Simulation summary

Within r²SCAN, Mg2RuH6 (I4/m) is found to have a net magnetic moment of 0.00 μB per atom.

Within r²SCAN, BaPtSi$_3$ (I4mm) is found to have a net magnetic moment of 0.00 μB per atom.

Within r²SCAN, CsInF2 (C2/c) is found to have a net magnetic moment of 0.00 μB per atom.

Within r²SCAN+rVV10, RbAu (P6$_3$/mmc) is found to have a net magnetic moment of 0.00 μB per atom.

Within GGA-PBEsol, YThP$_2$ (P4/mmm) is found to have a net magnetic moment of 0.00 μB per atom.

Within r²SCAN, Zr$_4$Sb$_3$ (I$\bar{4}$3d) is found to have a net magnetic moment of 0.00 μB per atom.

Within r²SCAN, Ca$_2$ScO$_3$ (C2/m) is found to have a net magnetic moment of 0.00 μB per atom.

Dy$_3$GaS$_6$ (Cmc2$_1$) was studied in r²SCAN (remark: 4f moments left out), where its net magnetic moment equals 0.00 μB per atom.

Within r²SCAN, Na$_2$CaTe$_2$O$_8$ (P2) is found to have a net magnetic moment of 0.00 μB per atom.

ScSeBr (Pmmn) was studied in r²SCAN+D4, where its net magnetic moment equals 0.00 μB per atom.

K$_5$BP$_2$Cl$_2$ (Cmmm) was studied in r²SCAN+rVV10, where its net magnetic moment equals 0.00 μB per atom.

Ag2PbBr4 (C2/m) was studied in r²SCAN, where its net magnetic moment equals 0.00 μB per atom.

Al$_5$Si$_5$C$_4$N$_6$ (P3m1) was studied in r²SCAN, where its net magnetic moment equals 0.00 μB per atom.

CaAl$_2$ThO$_6$ (Pmn2$_1$) was studied in r²SCAN, where its net magnetic moment equals 0.00 μB per atom.

Sb4Te2S (R-3m) was studied in rev-vdW-DF2, where its net magnetic moment equals 0.00 μB per atom.

Within r²SCAN, RbHSe (P6$_3$mc) is found to have a net magnetic moment of 0.00 μB per atom.

Ga$_5$Si$_{11}$As$_4$ (Pm) was studied in r²SCAN, where its net magnetic moment equals 0.00 μB per atom.

Within r²SCAN, Rb$_2$PbF$_6$ (P31c) is found to have a net magnetic moment of 0.00 μB per atom.

Within r²SCAN, BaCaGe (Pnma) is found to have a net magnetic moment of 0.00 μB per atom.

VMnGe (Pnma) was studied in r²SCAN, where its net magnetic moment equals 0.67 μB per atom.

Within r²SCAN, Sr2AlSbO6 (C2/m) is found to have a net magnetic moment of 0.00 μB per atom.

Within r²SCAN, TmZn$_3$ (Pnma) (remark: 4f moments left out) is found to have a net magnetic moment of 0.00 μB per atom.

TaSiSb (P4/nmm) was studied in r²SCAN, where its net magnetic moment equals 0.00 μB per atom.

SrIrN (P42/mmc) was studied in r²SCAN, where its net magnetic moment equals 0.00 μB per atom.